Relaxed structures from a DFT study of Be on Al's site in AlN (P63mc)

They can include metastable forms and reference structures, such as a clean host or a free molecule. Learned potentials proposed many of the starting structures, and made any amorphous part.

A periodic cell (Al79BeN80, charge -1), relaxed in HSE06:
160
Lattice="-12.4285 0 0 6.2142 -5.3817 9.9579 -1.5536 13.4542 0" pbc="T T T"
Al -6.219 1.792 -0.001
Al -3.103 1.791 -0.001
Al -10.875 4.474 -0.001
Al -12.428 7.178 0.001
Al -10.895 9.907 0
Al -1.533 9.906 -0.001
Be -12.429 12.557 0.032
Al -6.214 12.557 0
N -10.875 -0.898 1.861
N -7.764 -0.895 1.904
N -4.661 -0.898 1.903
N -1.557 -0.896 1.904
N -9.317 1.795 1.904
N -6.212 1.796 1.902
N -3.109 1.795 1.903
N -0.003 1.794 1.904
N -10.874 4.484 1.902
N -7.767 4.484 1.898
N -4.661 4.485 1.897
N -1.554 4.484 1.902
N -9.321 7.175 1.899
N -6.214 7.175 1.895
N -3.106 7.175 1.898
N 0 7.172 1.903
N -10.875 9.861 1.905
N -7.768 9.865 1.899
N -4.66 9.865 1.898
N -1.553 9.861 1.904
Al -10.874 0.867 2.451
Al -7.77 0.895 2.486
Al -4.661 0.896 2.489
Al -1.551 0.895 2.486
Al -9.321 3.582 2.487
Al -6.215 3.589 2.49
Al -3.108 3.588 2.49
Al 0.001 3.582 2.486
Al -10.874 6.278 2.49
Al -7.769 6.278 2.486
Al -4.66 6.28 2.486
Al -1.554 6.279 2.49
Al -9.325 8.972 2.488
Al -6.214 8.97 2.486
Al -3.104 8.973 2.487
Al 0 8.972 2.487
Al -10.9 11.674 2.451
Al -7.772 11.661 2.487
Al -4.656 11.66 2.487
Al -1.529 11.674 2.451
N -9.321 -1.795 4.378
N -6.213 -1.798 4.391
N -3.109 -1.798 4.391
N -0.001 -1.794 4.378
N -7.765 0.898 4.391
N -4.661 0.897 4.392
N -1.557 0.898 4.391
N 1.554 0.898 4.379
N -9.319 3.591 4.391
N -6.214 3.591 4.392
N -3.11 3.59 4.392
N -0.001 3.59 4.391
N -7.767 6.279 4.382
N -4.661 6.279 4.382
N -1.556 6.279 4.393
N 1.555 6.28 4.392
N -9.318 8.967 4.391
N -6.214 8.968 4.382
N -3.11 8.967 4.391
N 0 8.967 4.391
Al -7.77 -0.901 4.97
Al -4.661 -0.9 4.98
Al -1.551 -0.901 4.97
Al 1.554 -0.898 4.96
Al -9.324 1.793 4.97
Al -6.215 1.796 4.98
Al -3.108 1.795 4.98
Al 0.004 1.791 4.969
Al -7.767 4.491 4.987
Al -4.663 4.492 4.988
Al -1.555 4.486 4.981
Al 1.555 4.485 4.98
Al -9.315 7.174 4.987
Al -6.214 7.175 4.981
Al -3.113 7.174 4.988
Al 0 7.176 4.982
Al -7.763 9.861 4.986
Al -4.666 9.861 4.986
Al -1.555 9.869 4.97
Al 1.555 9.869 4.97
N -6.208 -3.596 6.885
N -3.113 -3.596 6.884
N -0.001 -3.589 6.875
N 3.109 -3.59 6.875
N -7.765 -0.9 6.877
N -4.661 -0.899 6.881
N -1.556 -0.9 6.877
N 1.554 -0.897 6.872
N -6.213 1.795 6.88
N -3.109 1.797 6.881
N 0 1.794 6.876
N 3.109 1.796 6.877
N -7.764 4.493 6.885
N -4.663 4.493 6.886
N -1.555 4.485 6.882
N 1.555 4.485 6.881
N -9.313 7.172 6.885
N -6.214 7.174 6.861
N -3.115 7.173 6.886
N 0 7.173 6.883
Al -6.212 -1.805 7.473
Al -3.109 -1.804 7.472
Al 0 -1.795 7.462
Al 3.108 -1.796 7.463
Al -7.766 0.895 7.466
Al -4.662 0.895 7.47
Al -1.555 0.896 7.465
Al 1.555 0.897 7.462
Al -6.214 3.593 7.476
Al -3.114 3.595 7.475
Al 0 3.589 7.468
Al 3.115 3.594 7.472
Al -7.743 6.293 7.519
Al -4.685 6.293 7.52
Al -1.561 6.282 7.476
Al 1.561 6.281 7.476
Al -6.214 8.94 7.519
Al -3.111 8.967 7.473
Al 0 8.97 7.467
Al 3.111 8.966 7.473
N -4.661 -4.54 9.397
N -1.55 -4.482 9.37
N 1.553 -4.482 9.368
N 4.657 -4.483 9.37
N -6.213 -1.807 9.373
N -3.109 -1.806 9.371
N 0.001 -1.792 9.365
N 3.106 -1.794 9.366
N -4.662 0.892 9.37
N -1.557 0.896 9.367
N 1.556 0.9 9.365
N 4.662 0.892 9.368
N -6.214 3.583 9.372
N -3.116 3.595 9.373
N -0.001 3.591 9.368
N 3.116 3.595 9.371
N -7.721 6.306 9.398
N -4.707 6.306 9.398
N -1.562 6.285 9.374
N 1.561 6.284 9.374
Al -6.19 -3.627 9.956
Al -3.132 -3.627 9.956
Al -1.559 -0.904 9.954
Al 1.554 -0.896 9.954
Al 4.665 -0.905 9.956
Al -3.112 1.8 9.956
Al -0.001 1.795 9.953
Al 3.113 1.801 9.955
Al -1.561 4.491 9.956
Al 1.561 4.49 9.956
Al -3.15 7.173 9.957
Al 3.15 7.173 9.957

A periodic cell (Al79BeN80, net moment 1 μB), relaxed in HSE06:
160
Lattice="-12.4285 0 0 6.2142 -5.3817 9.9579 -1.5536 13.4542 0" pbc="T T T"
Al -12.424 1.79 0.007
Al -9.321 1.793 0.002
Al -6.219 1.789 0.007
Al -3.107 1.792 0.003
Al -10.873 4.487 0.003
Al -7.77 4.487 0.003
Al -4.662 4.483 0.003
Al -1.551 4.485 0.003
Al -12.425 7.181 0.005
Al -9.323 7.181 0.003
Al -6.216 7.177 0.002
Al -3.107 7.177 0.004
Al -10.875 9.873 0.005
Al -7.769 9.867 0.001
Al -4.661 9.866 0.001
Al -1.553 9.867 0.002
Al -12.424 12.554 0.006
Al -9.326 12.554 0.006
Al -6.217 12.555 0.006
Al -3.104 12.555 0.006
N -10.804 -0.939 1.91
N -7.838 -0.939 1.91
N -4.675 -0.903 1.905
N -1.538 -0.903 1.906
N -9.321 1.796 1.9
N -6.228 1.778 1.906
N -3.106 1.789 1.903
N 0.014 1.779 1.906
N -10.873 4.49 1.903
N -7.771 4.489 1.902
N -4.663 4.479 1.902
N -1.548 4.484 1.902
N -9.327 7.196 1.903
N -6.214 7.176 1.901
N -3.106 7.174 1.903
N 0.007 7.196 1.905
N -10.875 9.95 1.91
N -7.766 9.866 1.899
N -4.66 9.865 1.901
N -1.555 9.865 1.899
Be -10.874 11.661 2.07
Al -10.849 0.86 2.483
Al -7.793 0.86 2.483
Al -4.666 0.892 2.489
Al -1.547 0.892 2.49
Al -9.322 3.586 2.49
Al -6.221 3.58 2.487
Al -3.105 3.586 2.489
Al 0.007 3.581 2.489
Al -10.874 6.288 2.489
Al -7.774 6.288 2.487
Al -4.662 6.277 2.488
Al -1.546 6.285 2.487
Al -9.34 9.01 2.481
Al -6.217 8.972 2.489
Al -3.104 8.971 2.489
Al 0.02 9.01 2.482
Al -7.81 11.657 2.482
Al -4.66 11.66 2.487
Al -1.511 11.657 2.482
N -6.211 -1.794 4.388
N -3.107 -1.795 4.388
N -0.003 -1.794 4.388
N -7.766 0.9 4.389
N -4.661 0.897 4.391
N -1.553 0.897 4.392
N 1.552 0.9 4.389
N -9.322 3.587 4.392
N -6.215 3.589 4.388
N -3.107 3.587 4.389
N 0 3.59 4.39
N -7.767 6.278 4.389
N -4.661 6.279 4.389
N -1.554 6.278 4.388
N 1.554 6.28 4.392
N -9.319 8.967 4.388
N -6.215 8.971 4.39
N -3.106 8.97 4.39
N -0.002 8.967 4.388
N -9.321 -1.794 4.644
Al -7.717 -0.868 4.992
Al -4.656 -0.898 4.975
Al -1.558 -0.898 4.975
Al 1.503 -0.868 4.992
Al -9.321 1.794 4.98
Al -6.212 1.799 4.975
Al -3.107 1.794 4.978
Al -0.002 1.799 4.976
Al -7.767 4.485 4.978
Al -4.66 4.485 4.975
Al -1.554 4.485 4.977
Al 1.554 4.486 4.979
Al -9.318 7.172 4.976
Al -6.214 7.176 4.976
Al -3.107 7.176 4.976
Al -0.003 7.171 4.976
Al 1.554 9.808 4.992
Al -7.768 9.866 4.979
Al -4.661 9.865 4.978
Al -1.554 9.866 4.979
N -6.213 -3.589 6.88
N -3.107 -3.588 6.88
N 0 -3.589 6.881
N 3.108 -3.595 6.891
N -7.761 -0.894 6.892
N -4.66 -0.898 6.878
N -1.553 -0.898 6.879
N 1.548 -0.894 6.892
N -6.214 1.795 6.878
N -3.107 1.794 6.879
N 0.001 1.794 6.879
N 3.108 1.794 6.881
N -7.767 4.485 6.879
N -4.66 4.484 6.875
N -1.554 4.485 6.879
N 1.554 4.486 6.88
N -9.32 7.175 6.879
N -6.214 7.175 6.876
N -3.106 7.175 6.876
N -0.001 7.175 6.879
Al -6.207 -1.798 7.476
Al -3.107 -1.794 7.469
Al -0.007 -1.798 7.476
Al 3.108 -1.794 7.471
Al -7.766 0.905 7.476
Al -4.66 0.897 7.468
Al -1.554 0.898 7.469
Al 1.553 0.904 7.475
Al -6.212 3.59 7.468
Al -3.108 3.589 7.468
Al -0.001 3.589 7.468
Al 3.108 3.59 7.469
Al -7.766 6.279 7.469
Al -4.66 6.278 7.463
Al -1.555 6.279 7.469
Al 1.554 6.28 7.47
Al -6.212 8.967 7.469
Al -3.109 8.967 7.469
Al -0.006 8.965 7.476
Al 3.114 8.965 7.476
N -4.66 -4.487 9.37
N -1.555 -4.487 9.37
N 1.552 -4.485 9.374
N 4.663 -4.486 9.374
N -6.212 -1.796 9.374
N -3.108 -1.794 9.369
N -0.003 -1.796 9.375
N 3.108 -1.794 9.37
N -4.661 0.898 9.369
N -1.555 0.899 9.37
N 1.553 0.897 9.373
N 4.663 0.899 9.375
N -6.212 3.591 9.369
N -3.109 3.591 9.369
N 0 3.589 9.369
N 3.107 3.588 9.369
N -7.766 6.28 9.37
N -4.661 6.279 9.359
N -1.556 6.28 9.37
N 1.554 6.281 9.372

A periodic cell (Al79BeN80, charge -1), relaxed in HSE06:
160
Lattice="-12.4285 0 0 6.2142 -5.3817 9.9579 -1.5536 13.4542 0" pbc="T T T"
Al -12.422 1.787 0.002
Al -9.321 1.789 0.006
Al -6.22 1.786 0.001
Al -10.875 4.486 -0.001
Al -12.426 7.186 0.003
Al -9.324 7.186 0.006
Al -7.772 9.87 0.007
Al -4.66 9.868 0.001
Al -1.548 9.87 0.006
Al -6.221 12.556 0.005
Al -3.099 12.556 0.005
Al -10.875 9.896 0.051
Al -12.404 12.543 0.05
Al -9.345 12.543 0.05
N -10.828 -0.925 1.929
N -7.814 -0.925 1.929
N -4.668 -0.902 1.905
N -1.545 -0.903 1.905
N -9.321 1.799 1.902
N -6.222 1.786 1.902
N -3.106 1.79 1.898
N 0.009 1.787 1.903
N -10.874 4.49 1.901
N -7.769 4.489 1.899
N -4.661 4.48 1.895
N -1.55 4.485 1.897
N -9.323 7.189 1.904
N -6.213 7.176 1.898
N -3.107 7.174 1.896
N 0.002 7.188 1.902
N -10.874 9.922 1.928
N -7.764 9.865 1.901
N -4.66 9.864 1.9
N -1.556 9.864 1.901
Al -10.854 0.857 2.487
Al -7.787 0.857 2.487
Al -4.667 0.892 2.487
Al -1.546 0.891 2.487
Al -9.321 3.585 2.489
Al -6.219 3.58 2.485
Al -3.105 3.586 2.484
Al 0.005 3.582 2.487
Al -10.875 6.289 2.488
Al -7.773 6.287 2.487
Al -4.661 6.277 2.484
Al -1.547 6.285 2.485
Al -9.346 9.009 2.489
Al -6.218 8.973 2.488
Al -3.102 8.972 2.488
Al 0.025 9.008 2.488
Be -10.875 11.661 2.521
Al -7.811 11.663 2.488
Al -4.66 11.661 2.489
Al -1.51 11.663 2.488
N -9.321 -1.794 4.35
N -6.21 -1.796 4.393
N -3.107 -1.794 4.392
N -0.003 -1.796 4.393
N -7.767 0.902 4.393
N -4.66 0.899 4.39
N -1.554 0.898 4.39
N 1.554 0.901 4.393
N -9.321 3.591 4.392
N -6.214 3.589 4.386
N -3.106 3.588 4.385
N 0 3.589 4.39
N -7.768 6.279 4.388
N -4.66 6.278 4.384
N -1.553 6.278 4.386
N 1.554 6.28 4.391
N -9.317 8.969 4.394
N -6.212 8.969 4.389
N -3.109 8.968 4.388
N -0.004 8.968 4.393
Al -7.792 -0.912 4.94
Al 1.579 -0.912 4.94
Al 1.554 9.895 4.941
Al -4.665 -0.899 4.975
Al -1.549 -0.899 4.975
Al -9.321 1.791 4.974
Al -6.218 1.792 4.975
Al -3.107 1.794 4.977
Al 0.004 1.791 4.974
Al -7.766 4.486 4.979
Al -4.661 4.484 4.974
Al -1.554 4.486 4.978
Al 1.554 4.487 4.978
Al -9.321 7.182 4.977
Al -6.214 7.176 4.976
Al -3.106 7.176 4.975
Al 0 7.181 4.977
Al -7.769 9.868 4.976
Al -4.66 9.866 4.979
Al -1.552 9.867 4.976
N -6.21 -3.591 6.881
N -3.106 -3.591 6.881
N -0.003 -3.591 6.88
N 3.108 -3.589 6.868
N -7.766 -0.897 6.868
N -4.659 -0.896 6.879
N -1.555 -0.896 6.879
N 1.554 -0.898 6.867
N -6.212 1.798 6.879
N -3.107 1.798 6.88
N -0.001 1.795 6.878
N 3.108 1.796 6.879
N -7.765 4.486 6.88
N -4.66 4.485 6.87
N -1.555 4.486 6.88
N 1.554 4.485 6.88
N -9.319 7.173 6.881
N -6.213 7.174 6.872
N -3.107 7.174 6.871
N -0.001 7.173 6.88
Al 3.108 -1.795 7.449
Al -6.217 -1.794 7.46
Al -3.107 -1.796 7.468
Al 0.004 -1.794 7.459
Al -7.765 0.893 7.459
Al -4.661 0.898 7.468
Al -1.555 0.898 7.467
Al 1.554 0.892 7.457
Al -6.208 3.592 7.476
Al -3.112 3.593 7.476
Al -0.001 3.589 7.468
Al 3.11 3.589 7.468
Al -7.761 6.282 7.477
Al -4.66 6.279 7.47
Al -1.559 6.282 7.477
Al 1.554 6.281 7.47
Al -6.213 8.963 7.476
Al -3.108 8.963 7.476
Al 0.003 8.971 7.461
Al 3.105 8.971 7.461
N -4.657 -4.493 9.375
N -1.557 -4.493 9.374
N 1.553 -4.485 9.366
N 4.662 -4.485 9.366
N -6.212 -1.796 9.366
N -3.108 -1.795 9.369
N -0.002 -1.796 9.365
N 3.108 -1.794 9.361
N -4.66 0.899 9.369
N -1.556 0.9 9.369
N 1.553 0.896 9.363
N 4.664 0.899 9.365
N -6.208 3.595 9.373
N -3.113 3.596 9.374
N -0.001 3.59 9.368
N 3.108 3.59 9.368
N -7.76 6.281 9.375
N -4.66 6.279 9.35
N -1.561 6.281 9.374
N 1.554 6.281 9.372
Al 3.108 -3.59 9.953
Al -1.555 -0.897 9.956
Al 1.554 -0.9 9.95
Al 4.663 -0.898 9.951
Al 0 1.795 9.955
Al 3.109 1.794 9.953
